1. rhombohedral lithium niobate (R3c): HSEsol (remark: doubtful: it includes the strain energy of another functional's geometry) relative energy vs. the R-3c polymorph -31.04 meV/atom